Compound  Case  Theory  Remark  Result
amorphous InGaZnO4 with a surface OH density of 6.9 nm⁻²  In atom (in C5H8InO3; bonded to 3 O, and to 2 O of the surface) of the adsorbed product of the step O-In(acac)2* + H2O → O-In(OH)(acac)* + Hacac (earlier: In(acac)3 binds at O-H and loses acac as Hacac), adsorbate coverage of 0.86 per nm²  r²SCAN ΔSCF on r²SCAN+rVV10 geometries  its lab check passed, but had no case like this; one small patch, and a learned potential made the glass; the surface is metastable, as it has a lower form; the product may have lower forms  ΔEB(In 3d5/2) relative to the substrate line 0.66 eV; In 3d5/2 BE shift from the substrate line (initial-state part only) 0.19 eV; final-state (screening) contribution to the In 3d5/2 binding energy shift from the substrate line 0.47 eV
bare (111) surface of cubic bixbyite In2O3  surface In atom (bonded to 6 O; 0.8 Å below the surface's top heavy atom)  r²SCAN ΔSCF on r²SCAN+rVV10 geometries  -  ΔEB(In 3d5/2) relative to the substrate line -0.51 eV; In 3d5/2 BE shift from the substrate line (initial-state part only) -0.65 eV; final-state (screening) contribution to the In 3d5/2 binding energy shift from the substrate line 0.14 eV
amorphous SiO2 with a surface OH density of 4.1 nm⁻²  In atom (in CH3In; bonded to C, and to 2 O of the surface) of the adsorbed product of the step O-H* + O-InMe2* → (O)2InMe* + CH4 (earlier: InMe3 binds at O-H and loses Me as CH4), adsorbate coverage of 0.69 per nm²  HSE06 ΔSCF on r²SCAN+rVV10 geometries  not checked against measurements; one small patch, and a learned potential made the glass; the surface is metastable, as it has a lower form; the product may have lower forms  In 3d5/2 chemical shift with respect to In bonded to 3 C in trimethylindium (TMI) vapor 1.35 eV